Within r²SCAN molecular dynamics, the recoil ejection of F from the surface of pristine Si(100) in the p(2×2) buckled-dimer reconstruction after an uptake of 0.8 HF nm⁻² (kick along the outward normal to the F atom, which has 1 F-Si bond to the surface and is outermost, 1.18 nm² cell at 0 K, one trajectory after a recoil of 6.822 eV) is found to have an atomic-sphere-projected spin magnetic moment of the fluorine at 6.76 fs into the trajectory of 0.00 μ_B, an atomic-sphere-projected spin magnetic moment of the fluorine at 14.83 fs into the trajectory of 0.00 μ_B, an atomic-sphere-projected spin magnetic moment of the fluorine at 23.83 fs into the trajectory of 0.00 μ_B, an atomic-sphere-projected spin magnetic moment of the fluorine at 35.83 fs into the trajectory of 0.42 μ_B and an atomic-sphere-projected spin magnetic moment of the fluorine at 49.33 fs into the trajectory of 0.48 μ_B.